Within HSE06, tetragonal CrGeIrO6 (P42nm) is found to have a calculated bandgap energy of 0.91 eV. monoclinic Sb2S3 (C2/m) was studied in HSE06, where its calculated bandgap energy equals 1.61 eV. In the lab, Sb2S3 (orthorhombic) shows a band gap of 1.7 eV (0 K, approximate). Within HSE06, tetragonal LiSr2CoN2 (P42/mnm) is found to have a calculated bandgap energy of 1.45 eV. Within r2SCAN, monoclinic Ca2Pt2Al3 (C2/m) is found to have a calculated bandgap energy of 0.00 eV. tetragonal CoGaTeO6 (P42nm) was studied in HSE06, where its calculated bandgap energy equals 3.29 eV. Within r²SCAN+rVV10, AlTe (R3m) is found to have a calculated bandgap energy of 1.12 eV. tetragonal La2Rh3AgGe4 (P-4m2) was studied in HSE06, where its calculated bandgap energy equals 0.00 eV. C22H28I2N4O2PtS2 (P-1) was studied in HSE06, where its calculated bandgap energy equals 3.25 eV.